DFT results

formula & case & method & remark & harmonic normal-mode frequency [cm-1] \\
\hline
otherwise H-covered Si(001)-2×1 & band of the symmetric Si-H stretch of SiH3 bonded to Ge (one mode per cell) at the reacting site after the step SiH3CH3(g) → SiH3* + CH3* (at the two atoms of one dimer (bare Ge and bare Ge)), 2.4 nm² cell & rev-vdW-DF2 & the product may have lower forms & 2127 \\
β-Si3N4(0001) surface terminated with 6.0 NH2 and 6.0 NH per nm² & gain peak (mostly the antisymmetric deformation of CH3 bonded to C) in the infrared difference spectrum (after less before, reacting groups only, field normal to the surface, 20 cm-1 line width) of the step N-H* + Hf(MeCp)2Me(OMe) → N-Hf(MeCp)2(OMe)* + CH4, 1.5 nm² cell & r²SCAN+rVV10 & such values missed their lab check in r2SCAN+rVV10; the product may have lower forms & 1491 \\